Simulation summary

formula; space group; system; method; remark; A in the step energy per length β(w) = β_0 + A/w² (w = terrace width) [meV Å]
TiN; Fm-3m; A step (close-packed, with a square microfacet) on the N-ended (111) surface, unreconstructed, one layer high; PBEsol; "not checked against measurements; the unreconstructed terrace may be unstable against steps; fitted to a few narrow terraces"; 1941
NiSi2; -; open step along [11-2] on the (111) surface, fluorite structure, unreconstructed, one layer high; RPBE on rescaled PBEsol geometries; "not checked against measurements; not resolved from the numerical error"; -226